## CaNi2Fe(PO4)3 (space group No. 74)
r²SCAN+U and PBEsol+U results
static relative permittivity: 10.5

## GeTeSe (space group No. 11), at a temperature of 600 K
r²SCAN+rVV10 results
median phonon group velocity (heat-carrying modes, minimum-κ direction): 0.98 km s⁻¹
median heat-carrier lifetime in the least thermally conductive direction: 6.5 ps

## cubic struvite analogue CsMgAsO4·6H2O, free holes
HSE06 with spin–orbit coupling results
remark: The holes are so heavy that they may hop rather than move in bands, which the calculation assumes
thermopower S with 1e+18 carriers/cm³ at room temperature: 777 μV/K
thermopower S with 1e+19 carriers/cm³ at room temperature: 578 μV/K
thermopower S with 1e+20 carriers/cm³ at room temperature: 380 μV/K
thermopower S with 1e+21 carriers/cm³ at room temperature: 184 μV/K

## dashkovaite (C2H6MgO6)
r²SCAN+rVV10 results
Mg root mean square displacement (1D RMSD) at 298 K: 0.111 Å
H root mean square displacement (1D RMSD) at 298 K: 0.203 Å
C root mean square displacement (1D RMSD) at 298 K: 0.134 Å
O root mean square displacement (1D RMSD) at 298 K: 0.143 Å

## Sr2ScAlS5 (space group Cmc21)
DFT (r2SCAN) results
frequency of the most intense Raman mode: 330 1/cm
percentage share of the strongest Raman line in the spectrum's area: 17
scattering efficiency of the strongest Raman line: 170 ×10⁻⁹ per cm per sr
total Raman scattering efficiency: 1000 ×10⁻⁹ per cm per sr
directionally averaged high-frequency permittivity: 5.09

## clinopyroxene NaInGe2O6, at a temperature of 600 K
DFT (r2SCAN) results
κ_ph ∥ a: 1.6 W/m-K
lattice thermal conductivity along the b axis: 1.7 W/m-K
lattice thermal conductivity κ_l in the c direction: 2.5 W/m-K

## chalcopyrite LiGaTe2 (space group No. 122), n-type carriers
r²SCAN with spin–orbit coupling results
thermopower S with 1e+18 carriers/cm³ at 600 K: -680 μV/K
thermopower S with 1e+19 carriers/cm³ at 600 K: -482 μV/K
thermopower S with 1e+20 carriers/cm³ at 600 K: -290 μV/K
thermopower S with 1e+21 carriers/cm³ at 600 K: -128 μV/K

## YbBi2O4I (space group P4/mmm)
DFT (r2SCAN) results
minimum bismuth–oxygen bond distance d_min: 2.23 Å
minimum ytterbium–oxygen bond distance d_min: 2.36 Å
minimum bismuth–iodine bond distance d_min: 3.64 Å